[PBEsol + spin-orbit coupling] TaW7 in P4/mmm: EPC constant λ = 0.19, proportion of the total e-ph coupling strength λ carried by the three lowest-lying branches = 14 %, superconducting transition temperature = 0.00 K, anisotropic superconducting transition temperature = 0.00 K, renormalized Sommerfeld coefficient γ_0(1 + λ_ep) = 7.9 mJ/(K² mol of formula units), N_↑(E_F) + N_↓(E_F) = 0.35 per eV per atom
[r2SCAN+rVV10] orthorhombic RbCu2Br3 in Cmcm: energy above the convex hull = 5 meV per atom, crystal binding energy relative to isolated atoms = 3.15 eV atom⁻¹, calculated density = 4.62 g/cc
[r2SCAN+U and HSE06] tetragonal AlVAsO6 in P42nm: square of the largest thickness-shear coupling factor k = 0.3 %, maximum e_31,f of a clamped film = 0.44 C/m², (e_31,f²/ε)_max = 1.1 GPa
[r2SCAN + spin-orbit coupling] tetragonal cadmium telluromolybdate (CdMoTeO6) in P-421m, p-type carriers: S (300 K, doping 1e+18 cm⁻³) = 778 μV K⁻¹, S (300 K, doping 1e+19 cm⁻³) = 579 μV K⁻¹, S (300 K, doping 1e+20 cm⁻³) = 381 μV K⁻¹, S (300 K, doping 1e+21 cm⁻³) = 183 μV K⁻¹